{"formula": "CdHg4S2Se3", "sg": "Imm2", "xc": "DFT (LDA)", "remark": "doubtful: it includes the strain energy of another functional's geometry", "E_form [eV atom⁻¹]": -0.3}
{"formula": "Co3Ni2", "sg": "R-3m", "xc": "r2SCAN-L", "remark": "doubtful: it includes the strain energy of another functional's geometry", "E_form [eV atom⁻¹]": 0.0}
{"formula": "Nb4GeC2Sb", "sg": "P-6m2", "xc": "DFT-r2SCAN", "E_form [eV atom⁻¹]": -0.6}
{"formula": "CaMgTi2O6", "sg": "Pmn21", "xc": "BEEF-vdW", "E_form [eV atom⁻¹]": -3.1}
{"formula": "Ru2Ni", "sg": "Cmcm", "xc": "DFT-r2SCAN", "E_form [eV atom⁻¹]": 0.1}
{"formula": "Mg2MnI6", "sg": "P-31m", "case": "isolated sheet, 1-layer", "xc": "rVV10", "E_form [eV atom⁻¹]": -1.1}
{"formula": "Zr7TaC4N4", "sg": "Pm", "xc": "DFT-r2SCAN", "E_form [eV atom⁻¹]": -1.3}
{"formula": "Ca6SeTeS4", "sg": "C2", "xc": "DFT-HSE06", "E_form [eV atom⁻¹]": -2.2}